DFT results

Ba3Mg2In7 in C2/m, neutral In vacancy (7-fold site), 36-atom cell; vdW-DF2; D(E) averaged from about 0.4 eV below to about 0.4 eV above EF 0.503 states/eV per atom
Ni7SiAl8 in #65, middle pair; DFT (PBEsol); D(E) averaged from about 0.4 eV below to about 0.4 eV above EF 0.336 states/eV per atom; pair interaction energy (negative = attractive) 0.301 eV
TiPt2S2Se4 in #164; r2SCAN+D3(BJ); D(E) averaged from about 0.4 eV below to about 0.4 eV above EF 0.300 states/eV per atom
Ba2Pd6BSb in #12, neutral Ba monovacancy, 30-atom cell; MS0; D(E) averaged from about 0.4 eV below to about 0.4 eV above EF 0.495 states/eV per atom
Ni2Al3 in #139; HISS; D(E) averaged from about 0.4 eV below to about 0.4 eV above EF 0.181 states/eV per atom
CoIn4 in #166; r2SCAN+rVV10; D(E) averaged from about 0.4 eV below to about 0.4 eV above EF 0.431 states/eV per atom
MgLaAgIn in F-43m, Sn substituting for In, 1 in 8; r2SCAN+SOC; D(E) averaged from about 0.4 eV below to about 0.4 eV above EF 0.386 states/eV per atom
Ta9MoNb2C6 in P3m1, far pair; r2SCAN meta-GGA; D(E) averaged from about 0.4 eV below to about 0.4 eV above EF 0.310 states/eV per atom
Ca2MnPd3As4 in P-4m2, neutral Mn-on-Pd antisite (4-fold site), 30-atom cell; DFT (PBEsol); D(E) averaged from about 0.4 eV below to about 0.4 eV above EF 0.510 states/eV per atom; spin polarisation near the Fermi level -9.11 %; total magnetization of the cell 13.65 μB; highest spin moment of any atom 3.381 μB
CoNiSi in #62; PBEsol+SOC; D(E) averaged from about 0.4 eV below to about 0.4 eV above EF 0.791 states/eV per atom
MgRh2NiN in #123, neutral N monovacancy, 30-atom cell; SOGGA11; D(E) averaged from about 0.4 eV below to about 0.4 eV above EF 0.797 states/eV per atom
In4AlN2As3 in #8, Cd-for-In substitution (next to 4 As), 1 in 12; GAM; D(E) averaged from about 0.4 eV below to about 0.4 eV above EF 0.165 states/eV per atom
Ni2TeSe3 in #12; rev-vdW-DF2; D(E) averaged from about 0.4 eV below to about 0.4 eV above EF 0.533 states/eV per atom
Sr2AgCu3As4 in #115, neutral Cu monovacancy (4-fold site), 30-atom cell; r2SCAN+D3(BJ); D(E) averaged from about 0.4 eV below to about 0.4 eV above EF 0.359 states/eV per atom
TiCuAl4 in I4/mmm, Hf substituting for Ti, 1 in 4; DFT-LDA; D(E) averaged from about 0.4 eV below to about 0.4 eV above EF 0.804 states/eV per atom
TiNi2Sn in Fm-3m; r2SCAN+SOC; D(E) averaged from about 0.4 eV below to about 0.4 eV above EF 0.614 states/eV per atom
α-SnO, C-for-O substitution, 1 in 16; rVV10 (remark: doubtful: the average over energy may be far from the value at the Fermi level itself, and can even change the other way); D(E) averaged from about 0.4 eV below to about 0.4 eV above EF 0.133 states/eV per atom
Sr2Ca2Au in C2/m; r2SCAN meta-GGA (remark: doubtful: the cell's symmetry or starting geometry may have kept it from a lower structure); D(E) averaged from about 0.4 eV below to about 0.4 eV above EF 0.992 states/eV per atom
Ta6Co7 mu phase; optPBE-vdW; D(E) averaged from about 0.4 eV below to about 0.4 eV above EF 1.178 states/eV per atom
Ca2CuO3 in #71, Zr-for-Cu substitution, 11.1% Zr; DFT (PBEsol); D(E) averaged from about 0.4 eV below to about 0.4 eV above EF 0.200 states/eV per atom
TaW3S4Se4 in Cm, As substituting for Se (site 4 of 4), 1 in 8; vdW-DF-C09; D(E) averaged from about 0.4 eV below to about 0.4 eV above EF 0.292 states/eV per atom
Cu2GeTe3 in #8; r2SCAN+rVV10; D(E) averaged from about 0.4 eV below to about 0.4 eV above EF 0.199 states/eV per atom
WMn2 in #227; r2SCAN meta-GGA; D(E) averaged from about 0.4 eV below to about 0.4 eV above EF 1.198 states/eV per atom
Mg3Pd in P63cm; optB88-vdW; D(E) averaged from about 0.4 eV below to about 0.4 eV above EF 0.427 states/eV per atom
ZrV3C4 in #166; DFT-LDA; D(E) averaged from about 0.4 eV below to about 0.4 eV above EF 0.488 states/eV per atom
TaNbSi3C5 in #156, neutral interstitial Ta, 40-atom cell; OFR2; D(E) averaged from about 0.4 eV below to about 0.4 eV above EF 0.317 states/eV per atom
Pt5Se8Te2 in #164, neutral Se monovacancy (site 4 of 4), 45-atom cell; rVV10; D(E) averaged from about 0.4 eV below to about 0.4 eV above EF 0.372 states/eV per atom
Ti2Nb2CN3 in #99, neutral antisite C on the N sublattice (site 3 of 3), 32-atom cell; optB86b-vdW; D(E) averaged from about 0.4 eV below to about 0.4 eV above EF 0.428 states/eV per atom
TiNi2Al5 in I4/mmm; r2SCAN+rVV10; D(E) averaged from about 0.4 eV below to about 0.4 eV above EF 0.303 states/eV per atom
Ta2NbNi3Al6 in #8, neutral Al monovacancy (site 4 of 6), 36-atom cell; HISS; D(E) averaged from about 0.4 eV below to about 0.4 eV above EF 0.462 states/eV per atom
Sc7MoN8 in #123, far pair; r2SCAN meta-GGA; D(E) averaged from about 0.4 eV below to about 0.4 eV above EF 0.193 states/eV per atom
Ni2CuAl in #139, Ga-for-Al substitution, 1 in 8; N12; D(E) averaged from about 0.4 eV below to about 0.4 eV above EF 0.370 states/eV per atom